Calculated properties

We ran GGA-PBE on LiWN2 (P63/mmc) and found that its crystal density is 9.31 g cm⁻³, its energy of cohesion is 5.71 eV per atom and its density of states at the Fermi energy is 0.69 per eV per atom.

We ran r2SCAN+rVV10 on Li2AgF5 (C2/c) and found that its crystal density is 3.95 g cm⁻³, its formation energy ΔE$_{cp}$ relative to the most competing phases is 57 meV atom⁻¹ and its energy of cohesion is 3.53 eV per atom.

We ran r2SCAN+rVV10 on Ca5V2N6 (C2/m) and found that its crystal density is 3.38 g cm⁻³, its formation energy ΔE$_{cp}$ relative to the most competing phases is 39 meV atom⁻¹ and its energy of cohesion is 5.17 eV per atom.

We ran r²SCAN on SrCu$_2$Ge$_2$ (No. 129) and found that its crystal density is 6.49 g cm⁻³, its energy of cohesion is 3.83 eV per atom and its density of states at the Fermi energy is 0.39 per eV per atom.